Calculated properties

Cu (fcc) sigma-9 (114)[1-10] symmetric tilt boundary containing Ti, solute swapped for a Cu atom 3.6 Å from the plane of the boundary, one per 1.08 nm² of boundary area
functional: r2SCAN
remark: this method missed its lab check
E_seg vs. substitutional solute in bulk Cu (E_seg < 0: segregation favored): -0.10 eV